Computed values

At the r2SCAN ΔSCF on r2SCAN+rVV10 geometries level, an O atom (bonded to C and Ru; O-C 1.27 Å, O-Ru 2.05 Å) of intact adsorbed Ru(acac)3 on bare Ru(0001) (coverage 0.63 per nm²) (remark: not checked against measurements; partly dissociated, with a bond stretched by over 18%) shows an O 1s binding-energy shift excluding final-state relaxation, with the pre-adsorption surface work function added (reference: O bonded to 2 H in gas-phase H2O) of 1.50 eV.
According to HSE06 ΔSCF on r2SCAN+rVV10 geometries, a C atom (in CH3; bonded to 3 H, and to Al of the surface) of reacted InMe3 (split into C2H6In (on O) and CH3 (on Al)) on pristine am-Al2O3 surface (adsorbate coverage of 0.90 per nm²) (remark: not checked against measurements; one small patch, and a learned potential made the glass; other products may be lower) has a shift in carbon 1s binding energy from that of carbon bonded to 3 H and In in trimethylindium vapour of -0.31 eV.